r2SCAN meta-GGA gives orthorhombic Ir5RhCo10 in C222, no. 21 (remark: doubtful: it includes the strain energy of another functional's geometry) an energy of formation of 0.05 eV per atom. DFT (PBEsol) gives orthorhombic Cs2Na2HfS4 in C222, no. 21 an energy of formation of -1.34 eV per atom. PET-OMat-S (machine-learned potential) predicts that D022-type Ni3Al has an energy of formation of -0.41 eV per atom. As measured, Ni3Al (L1_2, Pm-3m) has a formation enthalpy of -37.5 kcal/mol. OFR2 gives Ti2NbVSi4 in Pmmm an energy of formation of -0.41 eV per atom. vdW-DF2 predicts that cubic TiNbCo6 in Fm-3m, no. 225 has an energy of formation of -0.23 eV per atom. vdW-DF-cx predicts that Rb2K2Cd2SnSi in Amm2 (remark: doubtful: it includes the strain energy of another functional's geometry) has an energy of formation of -0.17 eV per atom. HSE06 hybrid DFT gives Mg4CdSnS6 in P2/m an energy of formation of -1.19 eV per atom. r2SCAN meta-GGA predicts that KHgCl3 in Pm-3m has an energy of formation of -1.33 eV per atom. When KHgCl3 (phase not stated) is measured, the formation enthalpy is -671.1 kJ/mol. r2SCAN meta-GGA gives tetragonal NbTaGe in I4/mmm, no. 139 an energy of formation of -0.37 eV per atom. WC gives TaNbAsSb in Cm (remark: doubtful: it includes the strain energy of another functional's geometry) an energy of formation of -0.33 eV per atom. rVV10 predicts that rhombohedral Li7BiO6 in R3, no. 146 (remark: doubtful: it includes the strain energy of another functional's geometry) has an energy of formation of -1.85 eV per atom. PBEsol+D3(BJ) predicts that trigonal BaGe2 in P-3m1, no. 164 has an energy of formation of -0.62 eV per atom. MACE-MPA-0 (machine-learned potential) gives triclinic Cr2VNb2N5 in P1, no. 1 (P1 atomic arrangement) an energy of formation of -0.75 eV per atom. r2SCAN meta-GGA gives NiLi2Mn2O6 in R3 (remark: doubtful: it includes the strain energy of another functional's geometry) an energy of formation of -1.99 eV per atom. PET-MAD-S 1.6 (machine-learned potential) predicts that MgHg2WN4 in I-42m has an energy of formation of -0.04 eV per atom. HSE06 hybrid DFT gives cubic MgHfCu4 in F-43m, no. 216 (remark: doubtful: it includes the strain energy of another functional's geometry) an energy of formation of -0.09 eV per atom. DFT (PBEsol) gives trigonal RbTlZn2P2 in P-3m1, no. 164 an energy of formation of -0.23 eV per atom. vdW-DF3-opt2 gives monoclinic Pt5Cu7 in Cm, no. 8 (remark: doubtful: it includes the strain energy of another functional's geometry) an energy of formation of -0.09 eV per atom. HSE06 hybrid DFT predicts that rhombohedral Hg2Zn2S3Se in R3m, no. 160 has an energy of formation of -0.54 eV per atom. DFT-LDA gives hexagonal Na3Al3Ga2N6 in P-6, no. 174 an energy of formation of -0.56 eV per atom. BEEF-vdW gives tetragonal La2Mn3ZnGe4 in P-4m2, no. 115 (remark: doubtful: it includes the strain energy of another functional's geometry) an energy of formation of -0.44 eV per atom. DFT-LDA gives Zn2SSe in Cm (Cm order with 61% unlike pairs) an energy of formation of -0.81 eV per atom. RPA@PBEsol predicts that orthorhombic VRuNiPt in Pmmm, no. 47 (remark: doubtful: it includes the strain energy of another functional's geometry) has an energy of formation of -0.33 eV per atom. MACE-MPA-0 (machine-learned potential) predicts that tetragonal Sc5FeAg4 in P4/mmm, no. 123 has an energy of formation of -0.24 eV per atom.